Calculated properties

aqueous species Sr(C₃H₂O₄)(OH)(H₂O)₅⁻, roughly dodecahedral, singlet, ligand bound by 2 carboxyl O; ligand, in any protonation state: malonate; B3LYP-D4/C-PCM with 12 explicit outer waters; dav(Sr–O_carboxyl): 2.701 Å; mean bond length ⟨Sr–OH⟩: 2.539 Å; average strontium–water bond length: 2.668 Å; number of solute–outer water hydrogen bonds with the solute as donor: 8; nHB accepted from outer-shell waters: 9